## antipolar o-ZrO2 (Pbca) with Sn substituted at 6.25% of the cation sites, epitaxially strained to the (001) plane of the polar phase at +2% biaxial strain, in its own lowest-energy orientation, single Zr30Sn2O64 SQS
r2SCAN+rVV10 results
mean atomic charge of Sn from Bader analysis: 2.58 e
mean atomic charge of Zr from Bader analysis: 2.69 e
mean atomic charge of O from Bader analysis: -1.34 e